DFT results

## monoclinic SnGe₅P₆ [Cm], at 6 GPa
HSE06+D3(BJ) results
electronic DOS in a window of about ±0.4 eV centered on the Fermi energy: 0.074 states/eV per atom

## ScInGaN3 [P3m1]
GW (G₀W₀@HSE06) results
calculated Eg^dir: 2.981 eV

## Li4Ba3SrP4 [C2/m]
PBEsol results
cell volume per atom: 23.9 Å3/atom

## ZnSiO3 [R3c]
r2SCAN results
average electronic part of the relative permittivity: 3.722
zero-frequency electronic refractive index (directional average): 1.929
Δn (ne − no): -0.026
measured: ZnSiO3 (amorphous): refractive index 1.65 (at 589 nm)